Compound & Symmetry & Case & Method & Result \\
\hline
NiAg$_{2}$W$_{3}$ & P4/mmm & at the lattice parameters of W$_{3}$Ir$_{2}$Ni & hybrid DFT (HSE06) & density of electronic states g(E) within roughly 0.2 eV on either side of the Fermi level 0.764 states/eV per atom; Voigt–Reuss–Hill shear modulus 81.35 GPa; Hill-averaged Young's modulus 223.9 GPa; elastic stiffness coefficient c$_{11}$ 351.9 GPa; elastic stiffness coefficient c$_{12}$ 256.4 GPa; elastic stiffness coefficient c$_{13}$ 279.8 GPa \\
HfRh & P4/mmm & - & optB88-vdW & density of electronic states g(E) within roughly 0.2 eV on either side of the Fermi level 0.975 states/eV per atom; average Fermi velocity 5.112 10⁵ m/s \\
ZnTa$_{3}$N & Cmcm & - & DFT (PBEsol) & density of electronic states g(E) within roughly 0.2 eV on either side of the Fermi level 0.404 states/eV per atom \\
Ta$_{4}$Hf & Fmmm & - & DFT (r2SCAN) & density of electronic states g(E) within roughly 0.2 eV on either side of the Fermi level 1.394 states/eV per atom \\